Calculated properties

Q: What does rev-vdW-DF2 give for an ordered monolayer of the phosphonic acid C11H25O3P (R-PO(OH)2 → RPO3H* + ½ H2, R = undecyl) on clean Rh(111) (4.02 molecules per square nanometre, with 1 in the computational cell) (remark: this kind of calculation missed its lab check)?
A: The monolayer thickness (top atom of the uncoated surface to top atom of the molecules, excluding H) is 13.4 angstrom.